the study of a defect in HSE06 (with r2SCAN's lattice and size correction) gives Tl_Sn in SnGe4O9 (C2) a defect's donor level by HSE06, below the conduction-band bottom of 4.03 eV, a defect's acceptor level by HSE06, above the valence-band top of 1.08 eV and a defect's deepest level by HSE06, from the nearer band edge of 1.08 eV.